Calculated properties

A neutral N interstitial in TaNbC2 in P-6m2 (32-atom cell) was studied in DFT (r2SCAN), where its maximum host-atom displacement equals 0.172 angstrom.
Within DFT (r2SCAN), a neutral In interstitial in InAl3P4 in Cm (48-atom cell) is found to have a maximum host-atom displacement of 0.158 angstrom.
Neutral interstitial Sc in BaSc2Se4O12 in P-1, no. 2 (cell size N_atoms = 38) was studied in DFT (r2SCAN), where its maximum host-atom displacement equals 1.075 angstrom.
Within DFT (r2SCAN), neutral N in an interstitial position in yttrium silicide Y5Si3 in I4/mcm, no. 140 (cell size N_atoms = 32) is found to have a maximum host-atom displacement of 0.135 angstrom.
Neutral interstitial La in barium lanthanum yttrium telluride Ba4La3YTe8 in R-3m, no. 166 (cell size N_atoms = 32) was studied in DFT (r2SCAN), where its maximum host-atom displacement equals 1.393 angstrom.
Neutral N in an interstitial position in Ta-Al compound Ta4Al3 in P6/mmm, no. 191 (cell size N_atoms = 28) was studied in DFT (r2SCAN), where its maximum host-atom displacement equals 0.444 angstrom.
Neutral H in an interstitial position in Hf-Ti-In compound Hf9TiIn2 in P4/mmm, no. 123 (cell size N_atoms = 24) was studied in DFT (r2SCAN), where its maximum host-atom displacement equals 0.037 angstrom.
Neutral interstitial Cd in Cd3Hg3S5Te in P3m1, no. 156 (cell size N_atoms = 36) was studied in DFT (r2SCAN), where its maximum host-atom displacement equals 1.982 angstrom.
A neutral P vacancy in Na2AgPO4 in I-42m, no. 121 (cell size N_atoms = 32) was studied in DFT (r2SCAN), where its maximum host-atom displacement equals 1.920 angstrom.
Within DFT (r2SCAN), neutral Co in an interstitial position in barium lanthanum ruthenium oxide Ba2LaRuO6 in R-3, no. 148 (cell size N_atoms = 30) (remark: not the ground state) is found to have a maximum host-atom displacement of 0.581 angstrom.
Neutral interstitial N in pyrite-type palladium pernitride in Pa-3, no. 205 (cell size N_atoms = 48) was studied in DFT (r2SCAN), where its maximum host-atom displacement equals 0.450 angstrom.
Neutral O in an interstitial position in Pb2SnS2Se in Pm, no. 6 (cell size N_atoms = 24) was studied in DFT (r2SCAN), where its maximum host-atom displacement equals 0.650 angstrom.
Neutral B in an interstitial position in ytterbium osmium germanide Yb4Os7Ge6 in Im-3m, no. 229 (cell size N_atoms = 34) was studied in DFT (r2SCAN), where its maximum host-atom displacement equals 0.295 angstrom.
Within r²SCAN+rVV10, neutral B in an interstitial position in niobium chromium selenide NbCr2Se6 in C2/m, no. 12 (cell size N_atoms = 27) is found to have a maximum host-atom displacement of 0.427 angstrom.
Within DFT (r2SCAN), a neutral Sc interstitial in ScPdSi in P31m (27-atom cell) is found to have a maximum host-atom displacement of 1.648 angstrom.
A neutral O vacancy (next to 1 Si) in HfSn2SiO8 in Immm (24-atom cell) was studied in hybrid DFT (HSE06), where its maximum host-atom displacement equals 0.735 angstrom.